First-principles data

r²SCAN molecular dynamics predicts that the recoil ejection of O from the surface of bare hexagonal La2O3(0001) (momentum imparted along the outward normal to the topmost atom, O, held to the surface by 3 O-La bonds, 1.20 nm² surface cell at 0 K) (remark: not checked against measurements) has an outward kinetic energy left to the O once it has escaped (estimated after a recoil of 10.56 eV) of 0.45 eV and an outward kinetic energy left to the O once it has escaped (estimated after a recoil of 13.87 eV) of 3.82 eV.